r2SCAN run on an extra S atom in amorphous Ti37Al27C36, in one cell, at the most stable site, with nearby atoms Ti 2.41, Ti 2.45, Ti 2.47, Ti 2.52, Ti 2.57, Ti 2.66, Al 2.69, Ti 2.86 Å away (remark: a most stable site has a host atom moved to another place, and a lower one may have been missed; a learned potential made the glass) finished: lowest of the three local vibrational mode (LVM) frequencies of S in the frozen host = 250 cm^-1, frozen-host S vibrational frequency ν2 (second of three in ascending order) = 306 cm^-1, highest of the three S vibrational frequencies with host atoms fixed = 352 cm^-1